MACE-MPA-0 (machine-learned potential) run on Mo5Si3 [C2/c], lithium substitutional on silicon (Li_{Si}) (next to 8 Mo and 2 Si), 1-in-12 replacement finished: ΔE_sub = 1.6 eV
hybrid DFT (HSE06) run on AgInSe2 [R-3m] finished: calculated width of the largest electronic gap close to E_F = 0.348 eV, calculated energy of the lowest unoccupied state relative to the highest occupied state = 0.348 eV; vs experiment: AgInSe2 (chalcopyrite, I-42d): band gap 1.24 eV (direct)
optB88-vdW run on Ti3Ga2N [P4_132], phosphorus substitutional on nitrogen (P_{N}), 1-in-4 replacement finished: electronic density of states near the Fermi level (within about 0.4 eV) = 0.678 states/eV per atom
r2SCAN+rVV10 run on SrGe2O5 [P-1], neutral H interstitial, 48-atom cell, from the pure elements finished: energy of formation = 1.8 eV
HSE06+D3(BJ) run on ordered WS1.5Te0.5 [P3m1], neutral sulfur-on-tellurium antisite defect (S_{Te}) (site 2 of 2), 36-atom host supercell, chemical potentials taken from the elemental phases (remark: doubtful: it includes the strain energy of another functional's geometry) finished: energy of formation = -1.5 eV
DFT (LDA) run on LiNbO2 [P63/mmc], Re substituting for Nb, 1 in 8 finished: net spin magnetisation per cell = 0.000 μB, largest on-site spin moment = 0.000 μB
r2SCAN+rVV10 run on Pt9Pd2Au [P4/mmm], zinc substitutional on platinum (Zn_{Pt}) (site 3 of 4), 1-in-36 replacement (remark: doubtful: it includes the strain energy of another functional's geometry) finished: ΔE_sub = -1.3 eV
DFT (r2SCAN) run on Ga6PNAs3Sb [Pm] finished: ρ = 5.343 g cm⁻³, mean NN distance = 2.287 Å, a = 5.452 Å, unit cell dimension b = 3.905 Å, unit-cell edge length c = 11.82 Å, lattice parameter β (conventional cell) = 90.00 degrees